Calculated properties

Crystal, Space group, System, Functional, Remark, Result
In₆GaAlP₈, "R3m, #160", -, HSE06, -, calculated widest band gap in the vicinity of the Fermi level 1.442 eV; calculated HOMO-LUMO gap 1.442 eV
CsLiSeO₄, "F-43m, #216", "neutral selenium-site vacancy, supercell of 56 atoms", OFR2, doubtful: the cell's symmetry or starting geometry may have kept it from a lower structure, calculated widest band gap in the vicinity of the Fermi level 2.264 eV; calculated HOMO-LUMO gap 2.264 eV
Y4Zn2Ge2AsN7, Pm, far pair, HSE06, -, calculated widest band gap in the vicinity of the Fermi level 2.183 eV; calculated HOMO-LUMO gap 2.183 eV; pair interaction energy (negative = attractive) 1.136 eV
InSbGeTe₄, "R3m, #160", -, N12-SX, -, calculated widest band gap in the vicinity of the Fermi level 0.417 eV; calculated HOMO-LUMO gap 0.417 eV